[r2SCAN] silver gallium sulfide in Pna2₁: Ag-projected ⟨ωph⟩ = 70 cm-1, Ga-projected ⟨ωph⟩ = 179 cm-1, S-projected ⟨ωph⟩ = 263 cm-1